According to rev-vdW-DF2, the band of the skeletal bend at N bonded to two C and two Ru (mixed with the rock of CH3 bonded to N; symmetric Ru-N stretch of N bonded to two C and two Ru; the highest in wavenumber of 3 such; one mode per cell) at the reacting site before the step NMe2* → MeN=CH2* + H* (earlier: NMe2 is adsorbed alone) on bare (0001)-oriented Ru (cell area 1.0 nm²) (remark: such values missed their lab check in r2SCAN+rVV10) has a harmonic wavenumber of 503 cm-1.

According to DFT (PBEsol), the band of the symmetric N-C stretch of CH3 bonded to N (the higher in wavenumber of 2 such; 3 modes per cell) at the reacting site after the step Hf(NMe2)4 → Hf(NMe2)3* + NMe2* on uncovered AlN(10-10) (cell area 0.9 nm²) (remark: the product may have lower forms) has a harmonic wavenumber (intensity-weighted mean) of 947 cm-1.

According to hybrid DFT (HSE06), oxygen vacancy with incorporated sulfur near the interface between amorphous SiO2 and the amorphous InGaZnO4 beneath it (z = 0.3 Å into amorphous SiO2, with z = 0 at interface 1) (remark: one site in one model; the passivant doesn't stay bonded at the defect; its depth differs with its charge) has a net spin moment (charge state +4) of 0.00 μB, a length of the S atom's shortest bond, to O (charge state +4) of 1.594 Å and an intrinsic atomic orbital (IAO) charge of the S atom (charge state +4) of 0.92 e.

At the ωB97M-V//r2SCAN+rVV10 level, aniline adsorbed on bare diamond(100), with symmetric dimers (2×1) (adsorbed as the whole molecule, 0.99 per square nanometre) (remark: the same calculation in r2SCAN+rVV10 missed its lab check) shows an adsorption energy (negative if bound) of -6.35 eV.

At the r2SCAN+rVV10 with HSE06 band edges level, a K atom occupying a Bi lattice site in paraguanajuatite (Bi2Se3) (dopant-favourable growth limit, (Δμ_K, Δμ_Bi) = (-2.66, -1.09) eV with respect to the elements) (remark: not checked against measurements) shows a formation energy with Fermi level at valence band top (charge 0) of 1.55 eV, a formation energy with Fermi level at valence band top (charge -2) of 1.73 eV and a formation energy with Fermi level in mid gap of 0.92 eV.

At the r2SCAN with HSE06 band edges level, an Au atom occupying a Ga lattice site in ordered Ga0.875Al0.125As (F-43m) (ordered alloy, Wyckoff position 4a, coordinated by 4 As at an average distance of 2.46 Å) shows a zero phonon line (hole capture at charge -2) of 0.95 eV, a relaxation energy (hole capture at charge -2) of 0.10 eV and an emission width at 300 K (hole capture at charge -2) of 0.17 eV.

According to r2SCAN+rVV10, polar orthorhombic (Pca21) HfO2 with Mg on 6.25% of the cation sites and W on 6.25% of the cation sites (stress-free, one quasi-random Hf28Mg2W2O64 cell, uniform polarization reversal with the polar and spacer layers swapping roles) (remark: not checked against measurements) has a switching barrier of 66.2 meV per formula unit, an energy of the reversed state relative to the start, with the dopants left in place of 4.0 meV per formula unit and a spontaneous polarization (half the charge switched along c) of 53.5 μC/cm².

According to DFT (r2SCAN), an O atom (bonded to 2 In and 2 Zn; 3.27 Å from the defect) at an O vacancy (charge 0; the missing O was bonded to 2 In and 2 Zn; nearest metals In at 1.5 Å, Zn at 2.0 Å, In at 2.5 Å, Zn at 2.5 Å and Zn at 3.3 Å) in amorphous In-Zn mixed oxide with a molar In-to-Zn ratio of 1:5 (remark: not checked against measurements; a learned potential made the glass; includes a lasting rearrangement of the glass; with the core hole its sign may differ) has an initial-state O 1s binding-energy shift (relative to its element's mean in the defect-free film) of 0.30 eV and an initial-state O 1s binding-energy shift (relative to the same atom without the defect) of 0.08 eV.

At the r2SCAN with HSE06 band edges level, a Rh atom occupying a Zr lattice site in zircon-type ZrSiO4 (dopant-favourable growth limit, (Δμ_Rh, Δμ_Zr) = (-0.32, -8.92) eV with respect to the elements) (remark: the defect may not keep this charge in a larger cell; not checked against measurements) shows a formation energy with Fermi level at valence band top (charge +3) of 1.95 eV.

According to transition-state theory on HSE06-D3(BJ)//r2SCAN+rVV10 with a CCSD(T) cluster correction, the etch step (*O)2SiF2 + Cl(g) → (*O)SiClF2 + *O• (Cl• breaking the Si-O back bond, from the Si side) on non-crystalline SiO2 with 4.1 F atoms per square nanometre (starting geometry around one Si atom: Si-F bonds of 1.56 and 1.58 Å, Si-O bonds of 1.60 and 1.61 Å, in a cell of 1.45 nm²) (remark: this method missed its lab check on barriers; a lower path may exist; one patch of a glass that a learned potential made; one site of one small amorphous model; semilocal DFT tends to lower or remove radicals' barriers; the surface is metastable, as it has a lower form) has a log10 of the rate constant of crossing the barrier in s⁻¹ (from the adsorbed state, 25 °C) of -24.9 and a log10 of the rate constant of crossing the barrier in s⁻¹ (from the adsorbed state, 250 °C) of -8.9.

At the LAK on r2SCAN geometries level, InAlP2 (P-4m2) with 3.12% of the P sites occupied by Si (6.8×10²⁰ cm⁻³) (atomically ordered alloy, neutral dopants on a regular lattice, r2SCAN cell of the dopant-free crystal, SOC off) (remark: not checked against measurements; the valence band edge is ill-defined) shows a shift on doping of the lowest level into which the valence band edge splits (minority spin) of -0.205 eV, a spectral weight of the lowest level into which the valence band edge splits (minority spin) of 28 %, a shift on doping of the second-lowest level into which the valence band edge splits (minority spin) of 0.096 eV, a spectral weight of the second-lowest level into which the valence band edge splits (minority spin) of 46 %, a shift on doping of the third-lowest level into which the valence band edge splits (minority spin) of 0.595 eV and a spectral weight of the third-lowest level into which the valence band edge splits (minority spin) of 21 %.

According to DFT (r2SCAN), an O vacancy near the o-Hf0.5Zr0.5O2(100)/a-SiO2 interface (depth into orthorhombic Hf0.5Zr0.5O2 from interface 1: 1.8 Å) (remark: one site in one model; one charge is only metastable; the defect moves or rebonds away from this site; the same calculation in HSE06 missed its lab check) has a transition level above valence band of orthorhombic Hf0.5Zr0.5O2 (+2/+1) of 5.08 eV.

At the DFT (r2SCAN) level, MgZnO2 (Pmc21) with 6.25% of the Zn sites occupied by Al (1.3×10²¹ cm⁻³) (chemically ordered alloy, periodic neutral impurities, r2SCAN lattice of the undoped host) (remark: not checked against measurements) shows a mean linear lattice strain if the cell were freed of 0.016 %, a lattice strain along a if the cell were freed of -0.015 %, a lattice strain along b if the cell were freed of -0.001 %, a lattice strain along c if the cell were freed of 0.065 %, a linear lattice strain per dopant density of 0.12 Å³ and a theoretical change in the band gap from the dopants' lattice strain alone of -0.003 eV.

At the r2SCAN+rVV10 level, a top Si atom (originally bonded to 3 N and 1 F) carrying 1 OiPr (the surface has 1 F fewer) on (0001)-oriented β-Si3N4 with a mixed surface termination of F (6.0 per nm²) and NH (6.0 per nm²) (1.50 nm² surface cell) shows a Bader charge of the Si atom of 3.25 e, a total Bader charge of the ligands of -0.82 e, an outward displacement of the Si atom of 0.02 Å, a length of the Si atom's shortest bond to the surface of 1.70 Å and a number of the Si atom's remaining bonds to the surface of 3.

According to DFT (r2SCAN), an O atom (bonded to 3 Ga; 3.52 Å from the defect) at interstitial H (charge -1; as a hydroxyl; nearest metals Ga at 2.4 Å, Ga at 2.4 Å, Ga at 2.6 Å, Ga at 2.6 Å and Ga at 2.6 Å) in amorphous Ga2O3 (remark: not checked against measurements; a learned potential made the glass; metals trap two of the electrons; includes a lasting rearrangement of the glass; without the cell's charged background, about 0.2 eV higher per unit of positive charge; with the core hole its sign may differ) has an initial-state O 1s binding-energy shift (relative to its element's mean in the defect-free film) of 0.26 eV and an initial-state O 1s binding-energy shift (relative to the same atom without the defect) of -0.20 eV.

According to DFT (r2SCAN), an O atom (bonded to 3 Ga; 2.83 Å from the defect) at interstitial H (charge +1; as a hydroxyl; nearest metals Ga at 2.4 Å, Zn at 2.4 Å, Ga at 2.6 Å, Ga at 3.1 Å and Ga at 3.3 Å) in amorphous Ga-Zn oxide (Ga:Zn = 2:1) (remark: such values missed their lab check; a learned potential made the glass) has a quadrupole coupling C_Q of ¹⁷O of 5.80 MHz and a field-gradient asymmetry η of 0.50.

According to HSE06 on r2SCAN geometries, GaAlAs2 (P-4m2) with Be on 6.25% of the Ga sites (6.8×10²⁰ cm⁻³) (ordered alloy, periodic array of neutral dopants, at the undoped r2SCAN lattice, no spin-orbit coupling) (remark: not checked against measurements) has a Fermi level below the valence band edge (undoped host with as many holes in rigid bands) of 0.188 eV and a density of states at the Fermi level (undoped host with as many holes in rigid bands) of 5.7e+21 per eV per cm³.

At the RPBE level, Re diffusion in bulk Rh (remark: the same calculation in r2SCAN missed its lab check) shows an energy of the substitutional Re above the most stable state of Re there of 0.00 eV.

At the DFT (r2SCAN) level, an In atom (bonded to 6 O; to 5 O without the defect; 3.69 Å from the defect) at an O vacancy holding two H (charge 0; as two H on metals; the missing O was bonded to 1 In and 2 Ga; nearest metals Ga at 2.0 Å, Ga at 2.2 Å, In at 2.3 Å, Ga at 2.8 Å and Ga at 3.5 Å) in amorphous In-Ga mixed oxide with a molar In-to-Ga ratio of 1:2 (remark: not checked against measurements; a learned potential made the glass; with the core hole its sign may differ) shows an initial-state In 1s binding-energy shift (relative to its element's mean in the defect-free film) of 0.01 eV and an initial-state In 1s binding-energy shift (relative to the same atom without the defect) of 0.00 eV.

According to r2SCAN+rVV10, the band of the antisymmetric Si-H stretch of SiH3 bonded to Si (one mode per cell) at the reacting site after the step Si2H6(g) → SiH3* + SiH3* (at two bonded surface atoms (bare Si and bare Ge)) on (110)-oriented silicon with hydrogen surface termination outside the reaction site (cell area 1.3 nm²) (remark: the product may have lower forms) has a harmonic wavenumber of 2200 cm-1, an anharmonic wavenumber (Morse estimate) of 2123 cm-1 and a harmonic wavenumber with D in place of H of 1589 cm-1.

At the DD-PBE0 on HSE06 geometries level, a Ta atom occupying a Hf lattice site in ordered Hf0.5Zr0.5O2 (Pc) (polar orthorhombic phase, Hf and Zr in alternate (001) planes, charge -1, spin 1, about C1 symmetry, nucleus: Hf with 7 O at 2.05 to 2.22 Å, 3.48 Å from the atom with the most spin) shows a net spin on the atom (in its Voronoi cell) of 0.011 electrons.

According to PW6B95-D3(BJ)//ωB97X-D3(BJ), the gas-phase abstraction Rh(EtCp)(cod) + OH → Rh(cyclo[C(CHCH3)CHCHCHCH])(cod) + H2O (cod: 1,5-cyclooctadiene) (remark: the same calculation in ωB97M-V missed its lab check on activation energies) has an activation enthalpy at 298 K (from separated reactants, doublet path) of -35.4 kJ/mol.

According to DFT (r2SCAN), an O atom (bonded to 3 In and 1 Zn; 3.22 Å from the defect) at an O vacancy (charge 0; the missing O was bonded to 1 In and 3 Zn; nearest metals In at 1.8 Å, Zn at 1.9 Å, Zn at 2.1 Å, Zn at 2.7 Å and Zn at 3.7 Å) in amorphous InGaZnO_x (In/Ga/Zn molar ratio 5/1/6) (remark: such values missed their lab check; a learned potential made the glass) has a quadrupole coupling C_Q of ¹⁷O of 1.94 MHz and a field-gradient asymmetry η of 0.63.

At the LAK on r2SCAN geometries level, an O atom (neighbours Zn at 2.05 Å (which has 5 O), In at 2.18 Å (5 O), In at 2.25 Å (6 O), In at 2.31 Å (5 O); 3.13 Å from the defect) at an O vacancy with one H 2.0 Å away (charge 0; as H on metal; the missing O was bonded to 2 In and 2 Zn; the metals nearest to the vacant site are Zn at 1.9 Å, In at 2.0 Å, In at 2.2 Å, Zn at 3.0 Å and Zn at 3.3 Å) in amorphous In-Zn mixed oxide with a molar In-to-Zn ratio of 1:2 (remark: not checked against measurements; a learned potential made the glass; it may ionize in a larger cell; this form is never the stable one in HSE06) shows an isotropic ¹⁷O hyperfine coupling of -38.5 MHz, a principal ¹⁷O hyperfine value (smallest in size) of -30.7 MHz, a principal ¹⁷O hyperfine value (middle in size) of -30.8 MHz and a principal ¹⁷O hyperfine value (largest in size) of -53.9 MHz.